Simulation summary

Q: What does DD-PBE0 on HSE06 geometries give for an Al-on-Y substitution in cubic yttrium sesquioxide (Ia-3, No. 206) (charge +2, spin 1, on the Y site with 6 O at a mean 2.28 Å, about C2 symmetry, nucleus: Y with 6 O at 2.22 to 2.48 Å, 2.34 Å from the atom with the most spin, mean of 2 alike) (remark: the isotropic part lacks core polarization)?
A: The isotropic HFCC of ⁸⁹Y is 2.74 MHz and the ⁸⁹Y dipolar hyperfine coupling constant T (A∥ = A_iso + 2T) is 0.11 MHz.